Q: What does the learned potential PET-MAD, at its own relaxed structure and not DFT's give for W2RhZn (space group F-43m)?
A: The mean atomic volume of the MLFF-optimized structure is 14.89 Å3/atom, the formation energy ΔE_f with structures relaxed and evaluated by a machine-learned interatomic potential is 0.125 eV atom⁻¹ and the formation energy with respect to competing phases, with relaxations and energies from the same ML interatomic potential is 378 meV/atom.

Q: What does r²SCAN+rVV10 give for Al5BiP4 (space group Pna21)?
A: The volume per atom is 22.2 Å3/atom.

Q: What does r2SCAN give for the (010) surface of Ca3Zn2S5 (space group Pmn21)?
A: The γ_surf is 0.48 J m⁻².

Task: estimate the PBEsol result for intermetallic HoIr3 (space group Pm-3m).
Answer: bulk modulus B 245 GPa

Q: What does HSE06 give for chalcopyrite As2MnSn?
A: The theoretical electronic band gap is 1.54 eV.

Q: What does r²SCAN+rVV10 give for Ag5S3 (space group P21)?
A: The mass per unit volume is 6.61 g/cm3, the energy above the lowest-energy combination of other phases is 22 meV/atom and the cohesive energy of the solid is 3.22 eV atom⁻¹.

Q: What does PBEsol give for Ti2MoMn (space group Fm-3m)?
A: The volume per atom is 14.2 Å3/atom.

Q: What does r²SCAN+rVV10 give for the platinum selenide Pt2Se (space group Pm)?
A: The formation energy is -0.19 eV atom⁻¹.

Task: estimate the HSE06 result for GeMn4Se2 (space group I4/mmm).
Answer: theoretical electronic band gap 1.51 eV

Task: estimate the r2SCAN result for the copper magnesium indium selenide CuMg2InSe4 (space group I-42m).
Answer: formation energy -1.00 eV atom⁻¹

Task: estimate the r2SCAN result for Sr8Ru4WTeO24 (space group P-1).
Answer: spin-spiral rotation angle per unit length 189 ° per nm and spin-spiral period 19 Å

Q: What does r²SCAN+rVV10 give for C2CuF12Fe2HfO4 (space group C2/c)?
A: The volume per atom is 13.6 Å3/atom.

Q: What does PBEsol+DMFT at 600 K with a fixed double counting give for FeHLaSi (space group P4/mmm)?
A: The magnetic-ion share of the DMFT DOS at the gap edge where that share is smaller (0 if gapless or if a wide band sets the gap) is 0.00 %.

Task: estimate the r2SCAN result for intermetallic Zr2W2Mn3 (space group P6/mmm).
Answer: bulk modulus B 143 GPa

Task: estimate the r2SCAN result for CO6Si2 (space group I41/amd).
Answer: volume per atom 13.6 Å3/atom

Task: estimate the r2SCAN result for CaCuMgVSe4 (space group R3m).
Answer: theoretical electronic band gap 0.00 eV